LAK with a full core hole on r2SCAN geometries gives an O atom (neighbours In at 2.14 Å (which has 6 O), In at 2.20 Å (6 O), In at 2.20 Å (5 O), In at 2.24 Å (6 O)) in amorphous In-Ga-Zn-O (In:Ga:Zn = 3:1:1) (undefected host, quenched structure no. 6, broadening width 1 eV, energies corrected to reproduce the experimental peak in ZnO) (remark: not checked against measurements; a learned potential made the glass) a peak cross-section of the O K-edge absorption (1st of 3 peaks) of 1.27 Mb, a peak cross-section of the O K-edge absorption (2nd of 3 peaks) of 0.54 Mb and a peak cross-section of the O K-edge absorption (3rd of 3 peaks) of 0.96 Mb. r²SCAN gives an H on metal at an O vacancy holding one H (charge +1) in In$_2$O$_3$ in the amorphous state (remark: such values missed their lab check, which had only other elements; a learned potential made the glass; some sites include a lasting rearrangement of the glass) a size of the quadrupole coupling C_Q of ²H (mean over 21 sites) of 0.047 MHz, a size of the quadrupole coupling C_Q of ²H (lowest of 21 sites) of 0.025 MHz, a size of the quadrupole coupling C_Q of ²H (highest of 21 sites) of 0.065 MHz, a scatter (1σ) of the size of the quadrupole coupling C_Q of ²H (over 21 sites) of 0.012 MHz, a size of the quadrupole coupling C_Q of ²H (mean over the 15 sites where it's bonded to 2 In) of 0.048 MHz and a size of the quadrupole coupling C_Q of ²H (mean over the 5 sites where it's bonded to 3 In) of 0.043 MHz. r2SCAN+rVV10 gives one NO molecule in TiSi$_2$O$_6$ in the amorphous state (at one cell's bottleneck, in a ring of 3 Ti, 4 Si and 7 O atoms, centred 1.97 Å from the nearest atom of the undisturbed glass, closest contact N to O 2.40 Å) (remark: not checked against measurements; a learned potential made the glass; the search can miss sites where the gas takes an electron or reacts) a barrier to permeation (highest point of the easiest path through the glass, relative to the free gas) of 0.53 eV, a barrier to diffusion (highest point of the easiest path through the glass, relative to the lowest site) of 0.98 eV and a zero-point correction to the barrier to permeation of 0.05 eV. r²SCAN predicts that C_Si at the coincidence-site-lattice interface between Si-terminated CoSi$_2$(111) and N-terminated wurtzite AlN(000-1) (substitutional at the most loosely packed Si site, 1.10 nm² per solute, 9:13 supercell matching, rotation 13.9°, in-plane strain in AlN of 0.7% and 0.7%) (remark: not checked against measurements; an idealized interface, with no sites tried inside the AlN; may depend strongly on the coverage) has a segregation energy from a substitutional site in bulk CoSi2 (negative if bound) of 0.17 eV. optB88-vdW//rev-vdW-DF2 gives the bond scission of adsorbed CHCCCHCHO that gives CHCCCHCO* and H* on iridium (100) (remark: not checked against measurements) a reaction energy (each species adsorbed separately) of -0.27 eV. optB88-vdW//rev-vdW-DF2 predicts that dissociation of adsorbed CH$_3$CHCH$_2$ into CH$_3$CHCH* and H* on Al-terminated NiAl(100) (remark: not checked against measurements) has a reaction energy (each species adsorbed separately) of 0.06 eV. optB88-vdW//rev-vdW-DF2 predicts that the reaction Si3H8* → SiH3SiHSiH3* + H* on Si-terminated TaSi2(10-12) precovered with 7.9 CH3 per nm² (1.53 nm² cell) (remark: the same calculation in rev-vdW-DF2 missed its lab check on clean surfaces' barriers; the layer has a lower arrangement that the search missed; the saddle has no imaginary mode on a rigid slab; the surface itself rearranges; counts from the reactant's rearranged layer; the top may be too high, as its layer is in a higher form than the reactant's; the saddle is mainly another motion than the bond's breaking; it binds differently on the clean surface; further bonds break past the saddle) has an energy of the transition state less that on the clean surface, both relative to the gas of 1.99 eV. HSE06 gives a C vacancy near the interface of SiO2 on 4H-SiC(11-20) (6.9 Å into the 4H-SiC from interface 1, at a site bonded to 4 Si) (remark: one site in one model; this method missed its lab check) a vertical level above valence band of 4H-SiC (charge +1 to 0) of 2.31 eV, a relaxation energy after the vertical transition (charge +1 to 0) of 0.69 eV, a vertical level above valence band of 4H-SiC (charge 0 to +1) of 0.90 eV, a relaxation energy after the vertical transition (charge 0 to +1) of 0.73 eV and a mass-weighted displacement ΔQ between the charge states (+1/0) of 2.4 amu^½ Å. PBEsol on rescaled r2SCAN geometries gives a freestanding [001]-oriented nanowire, 0.93 nm in diameter, of zirconium disilicide (ZrSi$_2$) in Cmcm, #63 (15 atoms per unit cell, composition Zr$_5$Si$_{10}$) (remark: partly reconstructed from the ideal cut) a density of states at the Fermi level of 0.277 states/(eV atom). r2SCAN with HSE06 band edges predicts that Au on In's site in InAl3As4 in P-43m (an ordered alloy) (remark: such peaks were too low in GaN) has an emission peak if radiative (hole capture at charge -2) of 1.04 eV. transition-state theory with Eckart tunneling on PW6B95-D3(BJ)//ωB97X-D3(BJ) predicts that the gas-phase protolysis Nb(N(CH3)2)5 + N2H4 → Nb(N(CH3)2)4(NH2NH) + HN(CH3)2 (remark: the same calculation in ωB97M-V missed its lab check on rates) has a log10 of the rate constant in cm³ molecule⁻¹ s⁻¹ (100 °C, high-pressure limit) of -20.5, a log10 of the rate constant in cm³ molecule⁻¹ s⁻¹ (200 °C, high-pressure limit) of -19.5, a log10 of the rate constant in cm³ molecule⁻¹ s⁻¹ (300 °C, high-pressure limit) of -18.8 and a log10 of the rate constant in cm³ molecule⁻¹ s⁻¹ (400 °C, high-pressure limit) of -18.3. HSE06 ΔSCF on r2SCAN+rVV10 geometries predicts that an O atom (in CH3O; bonded to C, and to C of the surface) of reacted MeOH (split into CH3O (on C) and H (on C)) on bare (100) face of diamond, reconstructed 2×1 with symmetric dimers (adsorbate coverage of 0.99 per nm²) (remark: other products may be lower) has a core-level O 1s binding energy (from the vacuum level of the adsorbate-free surface, calibrated to one measured line) of 538.07 eV. r²SCAN gives a Zn atom (bonded to 4 O; 2.56 Å from the defect) at interstitial H (charge -1; as H on metal; nearest metals Ga at 1.9 Å, Ga at 2.0 Å, In at 2.0 Å, Zn at 2.6 Å and In at 3.3 Å) in amorphous In-Ga-Zn-O (In:Ga:Zn = 2:3:1) (remark: not checked against measurements; a learned potential made the glass; usually not the lowest form at this charge; without the cell's charged background, about 0.2 eV higher per unit of positive charge; with the core hole its sign may differ) an initial-state Zn 1s binding-energy shift (relative to its element's mean in the defect-free film) of 0.23 eV and an initial-state Zn 1s binding-energy shift (relative to the same atom without the defect) of 0.09 eV. HSE06 predicts that an O vacancy near the interface of amorphous La2O3 on amorphous HfO2 (2.2 Å into the amorphous HfO2 from interface 2, at a site bonded to 4 Hf) (remark: one site in one model; the glass itself may hold the carrier; this method missed its lab check; includes rebonding) has a mass-weighted displacement ΔQ between the charge states (0/-2) of 15.8 amu^½ Å. HSE06 on r2SCAN geometries gives an O atom (bonded to 3 In and 1 Zn; 3.60 Å from the defect) at an O vacancy holding one H (charge +1; as H on metal; the missing O was bonded to 2 In and 2 Zn; nearest metals In at 1.8 Å, In at 2.1 Å, Zn at 2.4 Å, Zn at 2.7 Å and Zn at 2.9 Å) in amorphous In-Ga-Zn-O (In:Ga:Zn = 5:1:6) (remark: such values missed their lab check; a learned potential made the glass; includes a lasting rearrangement of the glass) a quadrupole coupling C_Q of ¹⁷O of -2.07 MHz. PBE0-D3(BJ) on r2SCAN+rVV10 geometries predicts that the reaction Si-Si + H2 → Si-H + H-Si of one molecule with one Si-Si bond in a-SiO_x with x = 1.5 (simulation cell: Si$_{44}$O$_{66}$) (d(Si–Si) = 2.36 Å, bond selected for a low-lying TS and product, attacked Si bonded to 2 O + 2 Si, leaving Si bonded to 2 O + 2 Si, angles 100°, 101°, 108° to the bond) (remark: not checked against measurements; the glass is a bond-switching model) has an energy of the molecule beside the bond before it reacts (relative to the free gas and the empty glass) of 0.26 eV. r²SCAN gives Pd replacing Ta in Ta$_4$N$_3$ (tantalum nitride) in I4/mmm, #139 (NaCl-type lattice with ordered vacancies, most favourable of the nonequivalent sites) (remark: not checked against measurements; the ideal crystal is unstable in this method) a solution energy (against bulk Pd and bulk Ta) of 1.64 eV. HSE06 ΔSCF predicts that an O atom (bonded to 1 H at 0.98 Å and 2 Al at 1.80 to 1.86 Å; bonded to the added H; 3.1 Å into the amorphous Al2O3 from the interface) at an O vacancy with added H (charge +3; 3.7 Å into the amorphous Al2O3 from the interface) in a stack of amorphous InGaZn$_4$O$_7$ capped with amorphous Al$_2$O$_3$ (remark: atoms' shifts narrowly missed their lab check; one small model of the interface; includes a wider rearrangement of the stack; atoms move off their sites; the passivant doesn't stay bonded at the defect; a lower structure may be missing) has a core-level O 1s binding-energy shift (relative to the same atom without the defect) of 2.86 eV. GGA-PBEsol predicts that a perfect crystal of L12 Al3Sc (pulled normal to (111) at 0 K with the lateral lattice held and no shear, in its smallest cell, which allows no slip, tension positive) has a normal stress (at 18% strain) of 15.9 GPa, a normal stress (at 21% strain) of 16.3 GPa, a normal stress (at 22.5% strain) of 16.3 GPa, a normal stress (at 23.25% strain) of 16.3 GPa, a normal stress (at 24% strain) of 16.2 GPa and a normal stress (at 27% strain) of 16.0 GPa. LAK on r2SCAN geometries gives an O atom (bonded to 1 Ga and 3 Zn at 1.91 to 2.08 Å) in amorphous In-Ga-Zn-O (In:Ga:Zn = 1:2:1) (pristine structure from quench run 5) (remark: such values missed their lab check; a learned potential made the glass) a quadrupole coupling C_Q of ¹⁷O of 1.27 MHz. r2SCAN on PBEsol geometries predicts that amorphous-phase Ru$_{48}$Ta$_{12}$C$_{40}$ (liquid-quenched) (remark: some light atoms bonded to each other; a learned potential made the glass) has a rough share of the projected density of states at the Fermi level (on Ru) of 83 %, a rough share of the projected density of states at the Fermi level (on Ta) of 11 % and a rough share of the projected density of states at the Fermi level (on C) of 6 %. transition-state theory on RPBE//r2SCAN+rVV10 gives the reaction O-Sn(NMe2)2(OH)* + H2O → O-Sn(NMe2)(OH)2* + HNMe2 (co-reactant's ligand exchange; following O-H* + Sn(NMe2)4 → O-Sn(NMe2)3* + HNMe2 and then O-Sn(NMe2)3* + H2O → O-Sn(NMe2)2(OH)* + HNMe2; the grafted Sn is bonded to one O of the surface) on α-cristobalite SiO$_2$(101) surface with 4.9 single silanol groups/nm² (in-plane supercell area of 1.63 nm²) (remark: r2SCAN+rVV10 missed its lab check on barriers) a log10 of the rate constant of crossing the barrier in s⁻¹ (from the adsorbed state, 300 °C) of 6.8 and a log10 of the rate constant of crossing the barrier in s⁻¹ (from the adsorbed state, 400 °C) of 7.6. r2SCAN+rVV10//rev-vdW-DF2 gives CH$_3$CH(CH$_3$)NCCH$_3$ adsorbed on Al/Cu-terminated θ-CuAl$_2$(101) (remark: the same calculation in rev-vdW-DF2 missed its lab check) a formation energy (against CH4(g), NH3(g) and H2(g)) of 3.97 eV. rev-vdW-DF2 gives CHCHCHCHCCH(ads) → CHCCHCHCHC(ads) + H(ads) on TiN(100) with mixed N/Ti termination (remark: not checked against measurements) a reaction energy (each species adsorbed separately) of 0.81 eV. harmonic transition-state theory on r2SCAN+rVV10//rev-vdW-DF2 gives the reaction Si$_2$H$_6$* + Br* → SiH$_3$SiH$_2$* + HBr* on Sc/Si-terminated ScSi(010) (axes c < a < b) (remark: the same calculation in rev-vdW-DF2 missed its lab check on barriers; no saddle, and the path may rise further) a log10 of the forward rate constant in s⁻¹ (200 °C, per site at unit coverages) of -19.7, a log10 of the forward rate constant in s⁻¹ (300 °C, per site at unit coverages) of -13.6, a log10 of the forward rate constant in s⁻¹ (400 °C, per site at unit coverages) of -9.4 and a log10 of the backward rate constant in s⁻¹ (300 °C, per site at unit coverages) of 7.1. r2SCAN with half a core hole predicts that an O atom (neighbours Ga at 1.89 Å (which has 5 O), Ga at 1.96 Å (6 O), Ga at 1.98 Å (5 O), Ga at 2.04 Å (5 O)) in amorphous Ga-Zn-O with Ga:Zn = 5:1 (undefected host, quenched structure no. 8, broadening width 1 eV, energies corrected to reproduce the experimental peak in ZnO) (remark: not checked against measurements; a learned potential made the glass) has a peak cross-section of the O K-edge absorption (1st of 3 peaks) of 1.57 Mb, a peak cross-section of the O K-edge absorption (2nd of 3 peaks) of 1.03 Mb and a peak cross-section of the O K-edge absorption (3rd of 3 peaks) of 0.86 Mb. PBEsol on r2SCAN geometries gives Au replacing Ti in CNTi$_2$ in I4$_1$/amd, #141 (atomically ordered alloy) (remark: not checked against measurements) a solution energy (against bulk Au and bulk Ti) of 8.14 eV. RPBE//r2SCAN+rVV10 predicts that the etch step *TaF3 + *F → TaF4(g) (the Ta is an adatom, and takes F from the terrace) on Ta(110) with 3.3 F/nm² on the terrace (surface area of 1.23 nm² per cell) (remark: not checked against measurements; the initial surface has a lower form; the open-shell product is less sure) has a reaction energy (to the separated products) of 1.84 eV. HSE06 on r2SCAN geometries gives a Ga atom (with a share of the trapped electrons; neighbours O at 1.86, 1.88 and 1.89 Å; nearest metal In at 2.86 Å; 1.56 Å from the defect) at an O vacancy (charge 0; the missing O was bonded to 2 In and 1 Ga; nearest metals Ga at 1.6 Å, In at 1.9 Å, In at 2.6 Å, Ga at 3.1 Å and In at 3.6 Å) in amorphous In-Ga oxide (In:Ga = 2:1) (remark: such values missed their lab check; a learned potential made the glass) a quadrupole coupling C_Q of ⁷¹Ga of -9.3 MHz and a field-gradient asymmetry η of 0.20. LAK ΔSCF on r2SCAN geometries predicts that an In atom (with a share of the trapped electrons; neighbours O at 2.05, 2.06 and 2.19 Å; nearest metal In at 2.82 Å; 2.88 Å from the defect) at an O vacancy holding one H (charge -1; as H on metal; the missing O was bonded to 3 In; nearest metals In at 1.7 Å, In at 2.0 Å, In at 2.3 Å, In at 2.9 Å and Zn at 3.4 Å) in amorphous In-Zn-O with In:Zn = 5:1 (remark: not checked against measurements; a learned potential made the glass; the structure isn't a minimum in HSE06; it may ionize in a larger cell; metals trap two of the electrons, and in HSE06 such forms are almost never as stable as charge +1; without the cell's charged background, about 0.2 eV higher per unit of positive charge) has a core-level In 3d binding-energy shift (relative to its element's mean in the defect-free film) of -0.45 eV. PBEsol ΔSCF on r2SCAN+rVV10 geometries predicts that a Nb atom (bonded to 5 F, and to Cu of the surface) of intact adsorbed NbF5 on clean (111) surface of copper (adsorbate coverage of 1.14 per nm²) (remark: not checked against measurements; less sure for a transition metal in a compound) has a core-level Nb 3d5/2 binding-energy shift (relative to Nb bonded to 5 F in gaseous NbF5, after adding the adsorbate-free surface's work function) of -4.77 eV. rev-vdW-DF2 gives cyclo[CCCCHCH] adsorbed on Al-terminated D023-ZrAl3(110) a shortest bond from adsorbate C to surface Al of 1.97 Å, a shortest bond from adsorbate C to surface Zr of 2.47 Å, a longest C-C bond length within the adsorbate of 1.52 Å and a C-H bond length within the adsorbate of 1.09 Å.